1. Hf$_{0.5}$Zr$_{0.5}$O$_{2}$ (polar orthorhombic Pca2₁) doped with Al on 12.5% of the cation sublattice and charge-balanced by vacancies on 3.12% of O sites, (111) film at 0% biaxial strain, one quasi-random Hf14Zr14Al4O62 cell, uniform polarization reversal through the tetragonal structure: HSE06 on r²SCAN+rVV10 geometries (remark: not checked against measurements; the polar phase is strongly distorted; a more distorted form of the stress-free polar phase is lower; the tetragonal structure is distorted; the reversed state isn't stable) energy barrier to the tetragonal phase 2.5 meV per formula unit